{"formula": "Pt4TeSSe6", "sg": "Pm", "xc": "rev-vdW-DF2", "near-Fermi-level density of states (DOS, window half-width ≈ 0.4 eV) [states/eV per atom]": 0.275}
{"formula": "AlHf3N(110) surface", "sg": "Cmcm", "case": "12.6-Å-thick slab", "xc": "DFT-PBEsol", "work function φ [eV]": 3.50}
{"formula": "Al2ZnNi", "sg": "P21/m", "xc": "MACE-MPA-0 (machine-learned potential)", "ΔHf [eV/atom]": -0.25}
{"formula": "Pd2SnGe", "sg": "Pmn21", "case": "(100) surface, 7.1 Å film", "xc": "DFT (LDA)", "remark": "doubtful", "near-Fermi-level density of states (DOS, window half-width ≈ 0.2 eV) [states/eV per atom]": 0.426}
{"formula": "GaAlNP", "sg": "P3m1", "case": "(11-20) surface, 8.7 Å film", "xc": "DFT (LDA)", "theoretical minimum direct energy gap [eV]": 0.727}
{"formula": "Ag3Mg(100) surface", "sg": "I4/mmm", "case": "10.2-Å-thick slab", "xc": "DFT-PBE", "work function φ [eV]": 3.96}
{"formula": "HfZrGeTiO8", "sg": "P2", "xc": "DFT-PBE", "ΔHf [eV/atom]": -2.87}
{"formula": "rocksalt CsCl(110) surface", "case": "22.5-Å-thick slab", "lab value": "bulk CsCl (CsCl type, Pm-3m): band gap 8.3 eV (mostly low-temperature values)", "xc": "WC", "theoretical minimum direct energy gap [eV]": 4.647}